First-principles data

formula	case	functional	remark	result
anatase TiO2	nickel hopping between interstitial positions, doubly positive, unpaired electrons: 2	RPA+ on HSE06's orbitals	this method missed its lab check	migration energy for three-dimensional diffusion 0.69 eV
diamond-cubic C	gold hopping between interstitial positions, singly positive	RPA+ on r2SCAN's orbitals	-	migration energy for three-dimensional diffusion 5.05 eV
GaP	boron hopping between interstitial positions, singly negative	r²SCAN	-	migration energy for three-dimensional diffusion 0.90 eV
SiC	P migration by the vacancy mechanism, 4H, on Si's site, paired with a vacancy of Si, charge +1	HSE06	The program warned of excitonic_instability at the lowest form or on the highest hop, so an electronic state may not be the lowest; At the highest saddle the closed shell isn't the lowest electronic state; If the spin changes on the way, to 2 unpaired electrons, the barrier in r2SCAN could be as low as 5.53 eV; If the spin changes on the way, to 2 unpaired electrons, the barrier in HSE06 could be as low as 6.24 eV; this method missed its lab check	migration barrier in the (0 0 1) plane 6.96 eV
monoclinic HfO2	lanthanum hopping between interstitial positions, triply positive	r²SCAN	In r2SCAN a form with the displaced host atom further from the guest, or the host further rearranged, lies up to 0.1 eV below the lowest compact form; this method missed its lab check	activation energy for migration along [1 1 0] 2.03 eV
bixbyite Sc2O3	magnesium hopping between interstitial positions, doubly positive	RPA+ on r2SCAN's orbitals	1 of the search's elastic bands or relaxations gave no result, which could hide a lower path; this method missed its lab check	migration energy for three-dimensional diffusion 1.63 eV
InP	potassium hopping between interstitial positions, singly positive	r²SCAN	-	migration energy for three-dimensional diffusion 1.29 eV
β-Ga2O3	lithium hopping between interstitial positions, singly positive	RPA+ on r2SCAN's orbitals	this method missed its lab check	activation energy for migration along [0 1 0] 0.36 eV